Computed values

When a defect pair of a C substitutional and a N substitutional in germanium (at the measured lattice, charge -3, C1 symmetry, local vibrational mode: the highest of 5, mainly a stretch of C-N) is calculated with r2SCAN, the Δω_harm (¹⁴N → ¹⁵N at the defect N) is -28.1 cm⁻¹ and the harmonic vibrational frequency shift on substituting ¹³C for the defect's ¹²C is -31.7 cm⁻¹.

We ran r2SCAN on a defect pair of a B-on-Ga substitution and a Cd-on-Ga substitution in gallium nitride (charge -1, C1 symmetry, local vibrational mode: the 2nd highest of 7) (remark: may lie within the host's longitudinal optical band) and found that its harmonic vibrational frequency shift on substituting ¹⁰B for the defect's ¹¹B is 10.1 cm⁻¹.

We ran r2SCAN on a defect pair of a B-on-Si substitution and a C-on-Si antisite defect in 3C-silicon carbide (3C polytype, charge +1, Cs symmetry, local vibrational mode: the highest of 6, mainly a stretch of C-C) (remark: the structure may be metastable in r2SCAN) and found that its harmonic vibrational frequency shift on substituting ¹³C for the defect's ¹²C is -21.2 cm⁻¹ and its change in harmonic wavenumber when one carbon-12 atom 1.50 Å from the defect's carbon is replaced by carbon-13 is -15.9 cm⁻¹.